We ran r²SCAN on tetragonal Os6Pt2Sc5Ta5 in P4mm, tetragonal and found that its net spin moment is 0.00 μB/atom.
When orthorhombic CuNaO6V2 in I222, orthorhombic is calculated with PBEsol, the net spin moment is 0.00 μB/atom.
We ran r²SCAN on Ti3Ni7Be2 in R-3m and found that its net spin moment is 0.12 μB/atom.
When rhombohedral O6Rb2TeTi in R3, rhombohedral is calculated with r2SCANh, the net spin moment is 0.00 μB/atom.
When delafossite CuN2Ta in R-3m, rhombohedral is calculated with r²SCAN, the net spin moment is 0.00 μB/atom.
When rhombohedral B2BaNiO6 in R-3, rhombohedral is calculated with r2SCAN+U, the net spin moment is 0.00 μB/atom.
When tetragonal O4SnW in I41md, tetragonal is calculated with r2SCAN+U, the net spin moment is 0.33 μB/atom.
We ran r2SCAN+D4 on orthorhombic BiCl2S2Sb in Pmc21, orthorhombic and found that its net spin moment is 0.00 μB/atom.
We ran r²SCAN on rhombohedral Na3O5Tc in R-3m, rhombohedral and found that its net spin moment is 0.00 μB/atom.
When monoclinic MnRb4Se3 in Cc, monoclinic is calculated with r²SCAN, the net spin moment is 0.00 μB/atom.
When cubic CoIrMnSb in F-43m, cubic is calculated with r²SCAN, the net spin moment is 1.50 μB/atom.
When orthorhombic GePtSm in Imm2, orthorhombic is calculated with PBE (remark: 4f moments left out), the net spin moment is 0.00 μB/atom.
We ran r2SCAN+U on triclinic B3Fe4O10 in P1, triclinic and found that its net spin moment is 0.06 μB/atom.
We ran r2SCAN+rVV10 on Zn2NI in Pnma and found that its net spin moment is 0.00 μB/atom.
When monoclinic K3Nb5O10 in C2, monoclinic is calculated with PBEsol, the net spin moment is 0.00 μB/atom.
When rhombohedral Br6Cs2GaSb in R-3, rhombohedral is calculated with rev-vdW-DF2, the net spin moment is 0.00 μB/atom.
We ran PBE on CsInSn2S6 in P-31m and found that its net spin moment is 0.00 μB/atom.
When RhTe in P63/mmc is calculated with r2SCAN+rVV10, the net spin moment is 0.00 μB/atom.
We ran r2SCAN+rVV10 on BaPbAu2Se4 in I222 and found that its net spin moment is 0.00 μB/atom.
When Ra2PbTeO6 in R-3 is calculated with r²SCAN, the net spin moment is 0.00 μB/atom.
When stannite Cu2ZnSiTe4 in I-42m is calculated with HSEsol, the net spin moment is 0.00 μB/atom.
When monoclinic NbO5P in C2, monoclinic is calculated with r2SCAN+rVV10, the net spin moment is 0.00 μB/atom.
We ran r²SCAN on Ba3Ga2Sn2 in Immm and found that its net spin moment is 0.00 μB/atom.
We ran r2SCAN+rVV10 on tetragonal Ba3I2O5V2 in I4/mmm, tetragonal and found that its net spin moment is 0.00 μB/atom.
We ran r²SCAN on Ti3SnC2 MAX phase in P63/mmc and found that its net spin moment is 0.00 μB/atom.
We ran r2SCAN+U on Na3BiCo2W2O12 in P1 and found that its net spin moment is 0.00 μB/atom.
We ran r²SCAN on hexagonal Co3LiTh2 in P63/mmc, hexagonal and found that its net spin moment is 0.00 μB/atom.
We ran r²SCAN on monoclinic C4Na2O8Sn in C2/c, monoclinic and found that its net spin moment is 0.00 μB/atom.
We ran r2SCAN+U on Cs4Fe3O6(O2)3 in P-1 (remark: the magnetic order is undecided) and found that its net spin moment is 0.20 μB/atom.
We ran r²SCAN on cubic BiMgRh2 in Fm-3m, cubic and found that its net spin moment is 0.22 μB/atom.
When triclinic Bi2Cl7K in P1, triclinic is calculated with r2SCAN+rVV10, the net spin moment is 0.00 μB/atom.
When hexagonal CoHf6Sn2 in P-62m, hexagonal is calculated with r²SCAN, the net spin moment is 0.00 μB/atom.